First-principles data

## MoSi<sub>2</sub> (I4/mmm), Al atom occupying a Mo lattice site (Al<sub>Mo</sub>)
r²SCAN results
remark: not checked against measurements; may not be converged with the cell's size
solution energy of Al relative to bulk Al and bulk Mo: 3.81 eV

## Rh self-diffusion in the Σ5 (310)[001] symmetric tilt GB of fcc Rh
r²SCAN results
remark: this method missed its lab check
Rh vacancy migration energy along [001]: 0.80 eV
Rh vacancy migration energy along [1-30]: 0.85 eV
diffusion barrier of the Rh self-interstitial along [001]: 0.27 eV
diffusion barrier of the Rh self-interstitial along [1-30]: 0.21 eV

## Si(100)-(2×1), with one NH2 and one H on each dimer, and every NH2 on the same side of the row, (dimethylamino)trimethylsilane adsorbed, 1.18 nm² cell
transition-state theory on rev-vdW-DF2//r²SCAN+rVV10 results
remark: not checked against measurements
decadic logarithm of the molecular desorption rate constant in s⁻¹ at 150 °C: 12.6

## unsupported (001) nanosheet comprising 4 cationic layers of orthorhombic Pca21-Hf<sub>0.5</sub>Zr<sub>0.5</sub>O<sub>2</sub>, polar axis c, Hf and Zr in alternate planes, with 2 H2O taken up on each face and 1 × (H⁺ taken off on the positive face and H⁺ added on the negative face) per 26 Å² cell
r²SCAN on r²SCAN+rVV10 geometries results
remark: not checked against measurements; sensitive to the arrangement of H
vacuum level step across the film (positive-polarization side minus negative-polarization side): 0.41 eV

## SiO2 on Si(111), O atom (bonded to 2 Si at 1.62 Å with an angle of 130°; 2.8 Å from the defect's centre; 2.4 Å into the amorphous SiO2 from the interface) at an O vacancy (charge 0; 3.8 Å into the amorphous SiO2 from the interface) in a stack
r²SCAN ΔSCF on HSE06 geometries results
remark: atoms' shifts narrowly missed their lab check; one small model of the interface
oxygen 1s binding energy minus its average over the interior of the amorphous SiO<sub>2</sub> lacking the defect: -0.25 eV

## Nb(CH<sub>3</sub>)<sub>3</sub>Cl(ads) → Nb(CH<sub>3</sub>)<sub>2</sub>Cl(ads) + CH<sub>3</sub>(ads) on NbSi<sub>2</sub>(10-12) with Si termination
harmonic transition-state theory on RPBE//rev-vdW-DF2 results
remark: the path may rise further; the barrier may be too low, as DFT didn't follow the whole path; only an estimate, as no saddle converged
log10 k<sub>fwd</sub> (s⁻¹) at 200 °C: 12.1
log10 k<sub>fwd</sub> (s⁻¹) at 300 °C: 12.2
log10 k<sub>fwd</sub> (s⁻¹) at 400 °C: 12.2

## gas-phase reaction AsMeCl2 → AsCl2 + Me
ωB97M(2)//PBE0-D3(BJ) results
BDE_298: 270.5 kJ/mol

## amorphous form of InGaZnO<sub>4</sub>, O atom (bonded to 1 In, 1 Ga and 2 Zn; 3.23 Å from the defect) at an O vacancy (charge +2; the missing O was bonded to 2 In and 2 Zn; nearest metals Zn at 2.0 Å, In at 2.2 Å, In at 2.5 Å, Zn at 2.6 Å and Ga at 3.1 Å)
HSE06 on r²SCAN geometries results
remark: such values missed their lab check; a learned potential made the glass; includes a lasting rearrangement of the glass
¹⁷O quadrupole coupling constant (C_Q): 2.70 MHz

## an isolated pair of neutral Ge and Hg atoms, lowest electronic state found, positive if the Hg end is positive
scalar-relativistic r²SCAN results
net electric dipole at a pair distance of 0.35 Å: -1.73 D
net electric dipole at a pair distance of 0.4 Å: -3.48 D
net electric dipole at a pair distance of 0.45 Å: -4.09 D
net electric dipole at a pair distance of 0.5 Å: -4.39 D
net electric dipole at a pair distance of 0.6 Å: -3.15 D
net electric dipole at a pair distance of 0.7 Å: -2.51 D

## alpha-quartz SiO<sub>2</sub>, H in an interstitial position (H<sub>i</sub>), charge 0, spin 1/2, about C2 symmetry, nucleus: Si with 4 O at 1.61 to 1.62 Å, 2.47 Å from the atom with the most spin, mean of 2 alike
r²SCAN on HSE06 geometries results
remark: this charge is never the stable one; the isotropic part lacks core polarization
²⁹Si isotropic hf coupling (A<sub>xx</sub> + A<sub>yy</sub> + A<sub>zz</sub>)/3: 3.13 MHz
b(²⁹Si) (A∥ = a + 2b): -0.58 MHz

## Ir_6/MgO(100) (clean surface), lowest form found, unreacted with the surface
rev-vdW-DF2 results
remark: the same calculation in r2SCAN+rVV10 missed its lab check; a larger cell may hold a lower, longer shape
energy cost of splitting off one atom as an isolated adatom: 4.30 eV

## gaseous LaCl2(OH2), name: aquadichlorolanthanum
ωB97M-V//ωB97X-D3(BJ) results
remark: not checked against measurements
AIE: 5.22 eV

## bare TiN(100) surface, N atom (bonded to N and C, and to Ti of the surface) of intact adsorbed benzotriazole, coverage 0.86 per nm²
r²SCAN ΔSCF on r²SCAN+rVV10 geometries results
remark: its lab check passed, but had no case like this
N 1s core-electron binding energy (CEBE) from E<sub>F</sub> on a scale anchored to one measured line: 399.27 eV
ΔBE(N 1s) vs. the substrate peak: 2.05 eV
initial-state component of the N 1s binding energy shift with respect to the substrate line: 1.86 eV
relaxation contribution to the N 1s chemical shift with respect to the substrate peak: 0.19 eV

## gaseous CF2=CFCH=CH2, name: 1,1,2-trifluoro-1,3-butadiene
ωB97M-V without VV10//ωB97X-D3(BJ) results
μ: 1.51 D
orientationally averaged static electronic polarizability: 8.49 Å3

## amorphous In-Ga-Zn oxide (In:Ga:Zn = 3:1:2), O atom (bonded to 1 In, 1 Ga and 2 Zn at 1.89 to 2.34 Å), defect-free, quenched sample 7
r²SCAN with semicore states results
remark: such values missed their lab check; a learned potential made the glass; the sign means little, as η is near 1
¹⁷O quadrupole coupling constant (C_Q): 2.10 MHz

## P42/nmc Hf<sub>0.75</sub>Zr<sub>0.25</sub>O<sub>2</sub> containing 6.25% uncompensated V_O per O site, stress-free, one quasi-random Hf24Zr8O60 cell
r²SCAN+rVV10 results
average AIM (Bader) charge of Hf: 2.67 e
average AIM (Bader) charge of Zr: 2.28 e
average AIM (Bader) charge of O: -1.37 e

## polar orthorhombic (Pca21) Hf0.5Zr0.5O2 with Ba on 3.12% of the cation sites and compensating vacancies on 1.56% of the O sites, (001) film at 0% biaxial strain, one quasi-random Zr16Hf15BaO63 cell, single domain, axis 1 the long one and 3 along the polarization as counted from fluorite
GGA-PBEsol results
remark: not checked against measurements
elastic stiffness coefficient c44 (Voigt notation): 83 GPa
elastic stiffness coefficient c55 (Voigt notation): 81 GPa
elastic stiffness coefficient c66 (Voigt notation): 113 GPa

## bixbyite In<sub>2</sub>O<sub>3</sub> (Ia-3), N in an interstitial position (N<sub>i</sub>), charge 0, spin 1/2, about C1 symmetry
PBEsol on HSE06 geometries results
spin population summed over all In atoms: 0.04 electrons
spin population summed over all N atoms: 0.49 electrons
spin population summed over all O atoms: 0.46 electrons

## C interstitial at SiO<sub>2</sub>/4H-SiC interfaces on the two polar faces, 0.9 Å into the amorphous SiO2 from interface 1, the Si face, (0001), of 4H-SiC against SiO2, bonded to 1 C + 1 O + 1 Si at charge +2, bonded to 1 C + 2 Si at charge -2, Fermi level at the VBM of 4H-SiC, against graphite
HISS results
remark: one site in one model; not checked against measurements
ΔE<sub>f</sub>, charge state +1: -0.47 eV

## splitting of chemisorbed AlH<sub>2</sub>F into adsorbed AlH<sub>2</sub> and a fluorine adatom on Al-terminated RuAl(100)
harmonic transition-state theory on RPBE//rev-vdW-DF2 results
log10 k<sub>fwd</sub> (s⁻¹) at 200 °C: 5.5
log10 k<sub>fwd</sub> (s⁻¹) at 300 °C: 6.8
log10 k<sub>fwd</sub> (s⁻¹) at 400 °C: 7.7
log10 of the backward rate constant in site⁻¹ s⁻¹ at 300 °C and unit coverages: 7.5
base-10 logarithm of the reactive sticking coefficient at 300 °C: 0.0

## the gas-phase dissociation GeCl2(CO)⁺ → GeCl2⁺ + CO
ωB97M-V//ωB97X-D3(BJ) results
remark: not checked against measurements
reaction energy for dissociation at 0 K: 0.68 eV

## first Si-N cleavage intermediate (silicon nitride cluster model Si(NHSiH<sub>3</sub>)<sub>2</sub>F-NHSiH<sub>3</sub>, etchant HF, aqueous), 3 further explicit waters, etchant at 1 mol/L, associative path; at this point: adduct
ωB97M-V/SMD//B3LYP-D4 results
Wiberg bond order between the central Si and the leaving N: 0.71
IAO net charge q(Si) of the central atom: 1.82 e
partial charge on the leaving nitrogen from intrinsic atomic orbital analysis: -1.16 e

## gas-phase reaction SiH<sub>3</sub>N(CH<sub>3</sub>)<sub>2</sub> + Al(CH<sub>3</sub>)<sub>3</sub> → SiH<sub>2</sub>(CH<sub>3</sub>)(N(CH<sub>3</sub>)<sub>2</sub>) + AlH(CH<sub>3</sub>)<sub>2</sub>
ωB97X-D3(BJ) results
Δ<sub>r</sub>S(298 K, 1 bar): -2.5 J/(mol K)
ZPE contribution to the enthalpy of reaction: 0.3 kJ/mol

## pair of neutral I and Xe atoms in vacuum, lowest electronic state found, classical scattering by the repulsive part of the potential, by centre-of-mass energy
scalar-relativistic CCSD(T) results
remark: not checked against measurements
MTCS at 100 eV: 6.63 Å²
MTCS at 300 eV: 4.04 Å²

## tetragonal P42/nmc Hf<sub>0.5</sub>Zr<sub>0.5</sub>O<sub>2</sub> with Y substituting 6.25% of the cation sites and charge-compensating vacancies on 1.56% of the O sites, clamped to the polar phase's (001) plane at 0% biaxial strain, in its own lowest orientation, one quasi-random Hf15Zr15Y2O63 cell
r²SCAN results
remark: not checked against measurements; the tetragonal cell is distorted, and is tetragonal only on average
direction-averaged optical permittivity: 4.79

## a free-standing (011) film of 6 cation layers cut from polar orthorhombic (Pca21) HfO2, polar axis c, with 3 H2O taken up on each face and 1 × (H⁺ taken off on the positive face and H⁺ added on the negative face) per 37 Å² cell
HSE06 on r²SCAN+rVV10 geometries results
remark: not checked against measurements; some molecules are loosely bound and turn easily; sensitive to the arrangement of H; the k-mesh can miss a band edge
bulk-based EA of the positively polarized surface: 1.11 eV
depth of the bulk conduction band minimum below the vacuum level of the negative polar face: 1.25 eV

## alpha-Al<sub>2</sub>O<sub>3</sub> (R-3c), Sn atom occupying an Al lattice site (Sn<sub>Al</sub>), charge -1, no free-carrier scattering, 1e20 defects/cm³
PBEsol (partly with r²SCAN force constants) + T-matrix and Boltzmann transport results
remark: the same calculation in r2SCAN missed its lab check on dopants that give free carriers; the defect's scattering is probably a little low
mean phonon-defect scattering rate τ⁻¹ at a frequency of 2 THz: 3.0 ns⁻¹
mean phonon-defect scattering rate τ⁻¹ at a frequency of 3 THz: 89 ns⁻¹
mean phonon-defect scattering rate τ⁻¹ at a frequency of 4 THz: 370 ns⁻¹
mean phonon-defect scattering rate τ⁻¹ at a frequency of 6 THz: 110 ns⁻¹
mean phonon-defect scattering rate τ⁻¹ at a frequency of 8 THz: 160 ns⁻¹
mean phonon-defect scattering rate τ⁻¹ at a frequency of 12 THz: 230 ns⁻¹

## AlSb, Be atom occupying an Al lattice site (Be<sub>Al</sub>), charge -1, no free-carrier scattering, 1e20 defects/cm³, 300 K, relaxation-time approximation
PBEsol (partly with r²SCAN force constants) + T-matrix and Boltzmann transport results
remark: the same calculation in r2SCAN missed its lab check on dopants that give free carriers; the defect's scattering is probably a little low
frequency at which the cumulative κ<sub>L</sub> reaches 50% of its total: 1.2 THz
Λ<sub>ph</sub> at 50% cumulative κ<sub>ph</sub>: 570 nm

## β-Ga<sub>2</sub>O<sub>3</sub> (C2/m), H-vacancy pair (H<sub>i</sub>–Vac<sub>Ga</sub>), charge -1, spin 1/2, on the Ga site with 4 O at a mean 1.84 Å, about Cs symmetry, nucleus: H with 1 O at 0.97 Å, part of the defect, 6.45 Å from the atom with the most spin
r²SCAN on HSE06 geometries results
¹H isotropic hyperfine coupling constant: 0.00 MHz
¹H anisotropic hyperfine constant b (A∥ = a + 2b): 0.33 MHz
N↑ − N↓ in the atom's Voronoi cell: 0.000 electrons

## C diffusion into the stepped Mo(321) surface, 1.8 C atoms/nm², from its most stable site up to 2.15 Å deep to that 2.15 to 4.3 Å deep
BEEF-vdW + harmonic transition-state theory on rescaled rev-vdW-DF2 geometries and vibrations results
log10 k (k in s⁻¹) at 200 °C: -7.1
log10 k (k in s⁻¹) at 300 °C: -3.5
log10 k (k in s⁻¹) at 400 °C: -1.0

## Langmuir–Hinshelwood step SiCH3(a) + H(a) → CH4(a) + Si(a) on the Si-terminated (011) face of PtSi (cell edges ordered b < a < c)
harmonic transition-state theory on rev-vdW-DF2 results
remark: this method missed its lab check on barriers
log10 of the forward rate coefficient in s⁻¹ per surface site at 200 °C, for unit coverages of the reactants: -7.9
log10 of the forward rate coefficient in s⁻¹ per surface site at 300 °C, for unit coverages of the reactants: -4.3
log10 of the forward rate coefficient in s⁻¹ per surface site at 400 °C, for unit coverages of the reactants: -1.8
log10 of the backward rate constant in site⁻¹ s⁻¹ at 300 °C and unit coverages: 0.0

## O-adsorbed Al(100) (θ = 6.3 O/nm², initially adsorbate-free surface), 1.27 nm² cell
RPBE//r²SCAN+rVV10 results
remark: a rebuilt layer, which a real surface needn't reach; r2SCAN+rVV10 missed its lab check on level shifts
Φ: 3.81 eV
Φ(modified) − Φ(unmodified): -0.43 eV